Computed values

Calculations on tetragonal Bi2InTi5 [I4/mcm] with r²SCAN yield an ε′(633 nm) of 2.1 and an imaginary relative permittivity (2nk) at 633 nm of 15.
With r²SCAN, we obtain for monoclinic Pt4Ca3Si2 [C2/m] an ε′(633 nm) of -5.3 and an imaginary relative permittivity (2nk) at 633 nm of 12.
Calculations on tetragonal In4K [I4/mmm] with r²SCAN yield an ε′(633 nm) of -0.28 and an imaginary relative permittivity (2nk) at 633 nm of 26.
Calculations on tetragonal TiZr4N5 [I4/m] with r²SCAN yield an ε′(633 nm) of -12 and an imaginary relative permittivity (2nk) at 633 nm of 2.7.
With r²SCAN+U, we obtain for hexagonal W3InO9 [P6mm] an ε′(633 nm) of 3.8 and an imaginary relative permittivity (2nk) at 633 nm of 0.19.
With r²SCAN, we obtain for orthorhombic Pd2Ca3P3 [Cmcm] an ε′(633 nm) of 8.6 and an imaginary relative permittivity (2nk) at 633 nm of 8.5.
With r²SCAN, we obtain for Cu2PdSnS4 [I-42m] an ε′(633 nm) of 1.1 and an imaginary relative permittivity (2nk) at 633 nm of 5.4.
With r²SCAN, we obtain for AgPd2Te3 [P-3m1] an ε′(633 nm) of -5.5 and an imaginary relative permittivity (2nk) at 633 nm of 28.
Calculations on tetragonal Zn8Cu4Hf [I4/mmm] with r²SCAN yield an ε′(633 nm) of -12 and an imaginary relative permittivity (2nk) at 633 nm of 15.
Calculations on tetragonal NiFeYP2 [I-4m2] with r²SCAN yield an ε′(633 nm) of 1.3 and an imaginary relative permittivity (2nk) at 633 nm of 15.
Calculations on Pt2AsTe [P-6m2] with r²SCAN yield an ε′(633 nm) of -11 and an imaginary relative permittivity (2nk) at 633 nm of 18.
Calculations on TmIn [Pm-3m] with r²SCAN yield an ε′(633 nm) of -4.4 and an imaginary relative permittivity (2nk) at 633 nm of 27.